Task: estimate the PBEsol result for a (11-20)-oriented surface of ordered AlP<sub>0.25</sub>As<sub>0.75</sub> (No. 156) (d<sub>slab</sub> = 7.9 Å).
Answer: EA 3.97 eV

Task: estimate the HISS result for a (11-20)-oriented surface of Mg<sub>2</sub>Pb<sub>2</sub>S<sub>5</sub>Sn (No. 160) (d<sub>slab</sub> = 5.9 Å).
Answer: EA 3.68 eV

Q: What does LDA give for a (010)-oriented surface of BiFO<sub>3</sub>S (No. 11) (d<sub>slab</sub> = 3.5 Å)?
A: The EA is 4.36 eV.

Task: estimate the sX-LDA result for the (110) surface of Rb2Te5 (C2/m) (20.2 Å film).
Answer: EA 2.98 eV

Task: estimate the PBEsol result for a (101)-oriented surface of AuLaO (No. 129) (d<sub>slab</sub> = 7.0 Å).
Answer: EA 3.09 eV

Task: estimate the PBEsol+D3(BJ) result for a (11-20) surface slab of KPZn (~8 Å thick).
Answer: EA 2.42 eV

Task: estimate the HSE12 result for a (010)-oriented surface of CdMg<sub>5</sub>S<sub>6</sub> (No. 12) (d<sub>slab</sub> = 11.1 Å).
Answer: EA 2.98 eV

Q: What does r2SCAN give for a (10-10)-oriented surface of AlF<sub>6</sub>Ir (No. 148) (d<sub>slab</sub> = 7.1 Å)?
A: The EA is 6.53 eV.

Q: What does HSE06 give for the (010) surface of Hg2Zn3S2Te3 (Imm2) (8.5 Å film)?
A: The EA is 3.85 eV.

Q: What does LDA give for a sheet of Sb4Se3Te3 (remark: doubtful)?
A: The EA is 4.85 eV.

Q: What does r2SCAN+rVV10 give for a (11-20)-oriented surface of ordered AlP<sub>0.5</sub>As<sub>0.25</sub>Sb<sub>0.25</sub> (No. 156) (d<sub>slab</sub> = 6.0 Å)?
A: The EA is 4.43 eV.

Q: What does rev-vdW-DF2 give for a (100)-oriented surface of avogadrite (potassium fluoroborate) (d<sub>slab</sub> = 8.6 Å)?
A: The EA is 1.37 eV.

Task: estimate the r2SCAN+rVV10 result for a (010)-oriented surface of MgO<sub>3</sub>V (No. 63) (d<sub>slab</sub> = 10.1 Å).
Answer: EA 3.62 eV

Q: What does PBEsol give for a (10-11)-oriented surface of potassium metathioborate (No. 167) (d<sub>slab</sub> = 10.7 Å)?
A: The EA is 2.82 eV.

Task: estimate the PBEsol+D3 result for a (100)-oriented surface of AsIn<sub>3</sub>P<sub>2</sub> (No. 5) (d<sub>slab</sub> = 12.6 Å).
Answer: EA 4.07 eV

Task: estimate the HSE06 result for the (100) surface of ScCuOS (P4/nmm) (10.8 Å film) (remark: doubtful: the cells may differ in a second way, such as a distortion that only some of them made, so their differences needn't come from the stated change).
Answer: EA 2.04 eV